First-principles data

* polar orthorhombic (Pca21) ZrO2 with Nb on 6.25% of the cation sites and N on 3.12% of the anion sites, stress-free, one quasi-random Zr30Nb2O62N2 cell, lowest unconstrained path found for polarization reversal in 32 formula units: HSE06 on r²SCAN+rVV10 geometries computed band gap (at the transition state) 4.61 eV
* polar orthorhombic (Pca21) HfO2 with Sc on 12.5% of the cation sites and compensating vacancies on 3.12% of the O sites, clamped to the polar phase's (111) plane at +2% biaxial strain, in its own lowest orientation, one quasi-random Hf28Sc4O62 cell: HSE06 on r²SCAN+rVV10 geometries (remark: not checked against measurements) computed band gap (counting any defect levels) 5.20 eV
* AlN:Zn,Si (16.7 and 16.7 cat%, respectively), layered hexagonal structure with the layers fixed flat, Al32Zn8Si8N48 SQS supercell, one configuration, coherent with wurtzite (0001) at 0% biaxial strain: HSE06 on r²SCAN+rVV10 geometries (remark: this method missed its lab check) computed band gap (counting any defect levels) 3.96 eV
* polar orthorhombic Hf0.75Zr0.25O2 (space group 29) with a cation-site Ti fraction of 6.25%, unstressed, a single quasi-random Hf23Zr7Ti2O64 supercell, uniform P reversal in which polar and spacer layers trade places: HSE06 on r²SCAN+rVV10 geometries (remark: another path to the same state is lower) computed band gap (at the transition state) 5.14 eV
* polar orthorhombic ZrO2 (space group Pca2₁), biaxial strain +2% in the (011) film plane, domain-wall-free switching through Pbcm with oxygen anions penetrating the cation planes: HSE06 on r²SCAN+rVV10 geometries computed band gap (at the transition state) 5.48 eV
* wurtzite AlN with Mg on 16.7% of the cation sites and Ti on 16.7% of the cation sites, (0001) film at -3% biaxial strain, one quasi-random Al32Mg8Ti8N48 cell: HSE06 on r²SCAN+rVV10 geometries (remark: this method missed its lab check) computed band gap (counting any defect levels) 2.60 eV
* rutile TiO2 with 1 In for Ti and 1 Ta for Ti in 16 formula units, lowest arrangement found, stress-free, space group Cm: r²SCAN+rVV10 (remark: not checked against measurements; the rutile cell can't hold a distortion that may lower it) computed band gap 2.22 eV
* rock salt Zn0.67Mg0.33O with S on 4.17% of the anion sites, stress-free, one quasi-random Zn32Mg16O46S2 cell: HSE06 on r²SCAN+rVV10 geometries (remark: this method missed its lab check) computed band gap (counting any defect levels) 3.27 eV
* polar orthorhombic Hf0.5Zr0.5O2 (space group 29) with a cation-site Ce fraction of 12.5%, biaxially strained (+2%) (001) film, single Hf14Zr14Ce4O64 SQS, coherent polarization reversal by exchange of the polar and nonpolar spacer layers: HSE06 on r²SCAN+rVV10 geometries computed band gap (at the transition state) 3.87 eV
* wz-Al0.67Sc0.33N with a cation-site Y concentration of 16.7%, (0001) epitaxial film, -3% biaxial strain, alloy modeled by one Al24Sc16Y8N48 SQS, polarization reversal of 48 formula units along the lowest path found without constraints: HSE06 on r²SCAN+rVV10 geometries computed band gap (at the transition state) 3.87 eV
* polar orthorhombic (Pca21) Hf0.5Zr0.5O2 with Mg on 3.12% of the cation sites and compensating vacancies on 1.56% of the O sites, (001) film, in-plane biaxial strain +1%, a single quasi-random Zr16Hf15MgO63 configuration: DFT-LDA (remark: not checked against measurements) computed band gap (counting any defect levels) 3.63 eV
* m-ZrO2 (space group P21/c) with substitutional Al at 3.12% of cation sites and H at 1.56% of anion sites, unstressed, disorder represented by a single Zr31AlO63H quasirandom cell: DFT (PBEsol) (remark: not checked against measurements) computed band gap (counting any defect levels) 3.53 eV